Calculations on CrCuO₄Pt in P4₁22, no. 91 with r²SCAN+U yield a shear modulus μ of 57 GPa and an elastic modulus of 153 GPa.
With r²SCAN, we obtain for S₄Sn₅Te in Cmc2₁, no. 36 a shear modulus μ of 14 GPa and an elastic modulus of 35 GPa.
Calculations on Be₁₅O₁₆Zn in P4̄m2, no. 115 with r²SCAN yield a shear modulus μ of 147 GPa and an elastic modulus of 360 GPa.
With r²SCAN, we obtain for AsCdSe₃Tl in Pmn2₁, no. 31 a shear modulus μ of 8 GPa and an elastic modulus of 21 GPa.
With r²SCAN+rVV10, we obtain for AlInSb₂ in Pna2₁, no. 33 a shear modulus μ of 27 GPa and an elastic modulus of 68 GPa.
With r²SCAN+rVV10, we obtain for As₄CdIn₂Si in I4̄2m, no. 121 a shear modulus μ of 31 GPa and an elastic modulus of 80 GPa.
With r²SCAN, we obtain for Zr2AlN in P63/mmc a shear modulus μ of 105 GPa and an elastic modulus of 255 GPa.
Calculations on B₂Ba₃FLiNb₂O₁₁ in Amm2, no. 38 with r²SCAN yield a shear modulus μ of 29 GPa and an elastic modulus of 80 GPa.
With r²SCAN, we obtain for O₈Pt₂SnZn₂ in Pm, no. 6 a shear modulus μ of 65 GPa and an elastic modulus of 175 GPa.
With r²SCAN, we obtain for CuAl3As2Te2 in P-4m2 a shear modulus μ of 34 GPa and an elastic modulus of 88 GPa.
Calculations on Be₂S₄Si in Pmn2₁, no. 31 with r²SCAN+rVV10 yield a shear modulus μ of 48 GPa and an elastic modulus of 115 GPa.
Calculations on HfN₂Sc in P6₃/mmc, no. 194 with r²SCAN yield a shear modulus μ of 164 GPa and an elastic modulus of 401 GPa.
With r²SCAN, we obtain for V9CN8 in P-6m2 a shear modulus μ of 254 GPa and an elastic modulus of 614 GPa.
With MS2, we obtain for As₁₀Be₁₀MgMn₄ in C2/m, no. 12 a shear modulus μ of 40 GPa and an elastic modulus of 104 GPa.
With PBEsol, we obtain for CaGa₂Ge₂Zn₂ in P3̄m1, no. 164 a shear modulus μ of 40 GPa and an elastic modulus of 98 GPa.
Calculations on ilmenite-type MnNiO₃ with r²SCAN+U yield a shear modulus μ of 109 GPa and an elastic modulus of 277 GPa.